Calculations on tetragonal In1 Ru3 Y4 (P4/mmm, #123) with rMS-RPBEl yield an electronic density of states near the Fermi level (within about 0.4 eV) of 0.545 states/eV per atom. With HSE06, we obtain for a slab cut parallel to the (0001) plane of La2 Pt6 Zn1 (thickness: approx. 12 Å, indexing: ordered cell, substitution: Ni for outermost Pt) an electronic density of states near the Fermi level (within about 0.2 eV) of 0.154 states/eV per atom. With r²SCAN-L, we obtain for a substitutional W impurity at the Nb site in A15 Nb3Rh (substitution level 1/24) an electronic density of states near the Fermi level (within about 0.4 eV) of 0.931 states/eV per atom. Calculations on a (110) film of MnPtCuAl (about 11 Å thick) with BEEF-vdW yield an electron work function of 4.77 eV. With r²SCAN, we obtain for a substitutional Pt impurity at the Fe site in D019 Fe3Ga (16.7% Pt-doped) a unit-cell parameter a of 5.261 Å, a lattice parameter c of 4.264 Å, a mean dopant-site bond length (CN = 12) of 2.646 Å and a relative change in volume per atom of 5.636 %. Calculations on a substitutional Al impurity at the Sn site (site 1 of 2) in monoclinic Se8 Sn3 Zr1 (P2/m, #10) (substitution level 1/9) with HISS yield an electronic density of states near the Fermi level (within about 0.4 eV) of 0.350 states/eV per atom. With PBEsol+DMFT, we obtain for orthorhombic Fe2 Pt5 Rh2 (Fmmm, #69) a largest long-lived d-shell local moment in the paramagnetic state of 2.801 μB and a largest instantaneous d-shell magnetic moment of 2.978 μB. Calculations on the (11-20) surface plane of trigonal Bi1 Cs1 Ga1 H1 (P3m1, #156) (11.3 Å thick) with AM05 yield an E_vac − E_VBM of 3.31 eV. With PET-OMat-S (machine-learned potential), we obtain for orthorhombic Ag2 Au6 Ca1 Sr3 (F222, #22) a maximum zone-centre phonon frequency ω_max of the modelled cell of 156.4 cm^-1. Calculations on monoclinic Br3 I1 K2 (C2/m, #12) with MACE-MPA-0 (machine-learned potential) yield a formation enthalpy of -1.36 eV atom⁻¹. Calculations on the (101) surface plane of tetragonal Ga6 Sr1 (P4/nbm, #125) (4.8 Å thick) with HSE06 yield a calculated bandgap energy of 0.00 eV. Calculations on monoclinic Co1 Cu3 Sn6 (P2_1/c, #14) with HSE06 yield an electronic density of states near the Fermi level (within about 0.4 eV) of 0.358 states/eV per atom.